Computed values

IrCo2NiAl4 in Pmmm, orthorhombic, substitutional Cu on the Co site (Cu_Co) (site 1 of 2), 12.5% Cu | PBEsol | average DOS within approximately ±0.4 eV of the Fermi level: 0.431 states/eV per atom | degree of spin polarisation around EF: 4.39 % | total spin moment ms of the cell: 1.63 μ_B | max. atomic spin moment ms: 0.352 μ_B
Ta3W4Mo in Pmm2, orthorhombic, substitutional Nb on the Ta site (Nb_Ta) (12-fold site), 16.7% Nb | r2SCAN | average DOS within approximately ±0.4 eV of the Fermi level: 0.722 states/eV per atom
PdZnAl4 in R-3m, rhombohedral | PBEsol | average DOS within approximately ±0.4 eV of the Fermi level: 0.302 states/eV per atom
TiNbCN in I-4m2, tetragonal | PBEsol | average DOS within approximately ±0.4 eV of the Fermi level: 0.345 states/eV per atom | TiNbN2–TiNbC2 mixing energy (P4/mmm endmembers as reference): -31.02 meV/atom
Ni2Al5 in R-3m, rhombohedral, substitutional Si on the Al site (Si_Al) (site 2 of 3), 1 in 20 | PBEsol | average DOS within approximately ±0.4 eV of the Fermi level: 0.386 states/eV per atom
NaAg2 in Fd-3m, cubic, neutral Na-site vacancy (V_Na), 24-atom cell | LDA | average DOS within approximately ±0.4 eV of the Fermi level: 0.272 states/eV per atom
FePtPdNi in Pmmm | r2SCAN | average DOS within approximately ±0.4 eV of the Fermi level: 0.645 states/eV per atom | degree of spin polarisation around EF: -55.07 % | max. atomic spin moment ms: 3.408 μ_B
TiN in I4/mmm, under -4.5% of biaxial strain in the (001) plane | PBE | average DOS within approximately ±0.4 eV of the Fermi level: 0.354 states/eV per atom
WTaS3Se in P3m1, trigonal, neutral W-site vacancy (V_W), 24-atom cell | r2SCAN+rVV10 | average DOS within approximately ±0.4 eV of the Fermi level: 0.577 states/eV per atom
Mn2Co4TlGa in R-3m, rhombohedral, substitutional Fe on the Mn site (Fe_Mn), 1 in 8 | PBE (remark: doubtful) | average DOS within approximately ±0.4 eV of the Fermi level: 0.730 states/eV per atom | degree of spin polarisation around EF: 22.44 %
Ga2Al2N2AsP in Pm | PBE | average DOS within approximately ±0.4 eV of the Fermi level: 0.110 states/eV per atom | GaAlNP–GaAlNAs mixing energy (R3m endmembers as reference): 5.155 meV/atom
ScTiH4 in R-3m, rhombohedral | PBEsol | average DOS within approximately ±0.4 eV of the Fermi level: 0.323 states/eV per atom
MoP in P-6m2, S substituting for P, 5.56% S | PBE | average DOS within approximately ±0.4 eV of the Fermi level: 0.393 states/eV per atom
GeSi2C2Sn in I-4m2, Bi substituting for Ge, 1 in 5 | PBEsol | average DOS within approximately ±0.4 eV of the Fermi level: 0.174 states/eV per atom
PtPdGeSi in P21/m, monoclinic | PBE | average DOS within approximately ±0.4 eV of the Fermi level: 0.271 states/eV per atom
Fe2NiAl3 in P-3m1, trigonal | WC (remark: doubtful) | average DOS within approximately ±0.4 eV of the Fermi level: 0.576 states/eV per atom